Simulation summary

1. LaCrGe3 [P63/mmc]: r2SCAN (remark: doubtful: it includes the strain energy of another functional's geometry) enthalpy of formation -0.47 eV atom⁻¹
2. TaNbC2 [Pm]: TPSS (remark: doubtful: the cells may differ in a second way, such as a distortion that only some of them made, so their differences needn't come from the stated change) density of states N(E) averaged over approximately EF ± 0.4 eV 0.476 states/eV per atom
3. ReWMoO9 [P2/m]: LAK (remark: doubtful: it includes the strain energy of another functional's geometry) ΔE_mix vs. Cmmm W2MoO9 and Cmmm Re2MoO9 -6.146 meV atom⁻¹
4. Ta2PdS6 [No. 12], free-standing 2D crystal, 1 monolayer: PBE (remark: doubtful: it includes the strain energy of another functional's geometry) enthalpy of formation -0.88 eV atom⁻¹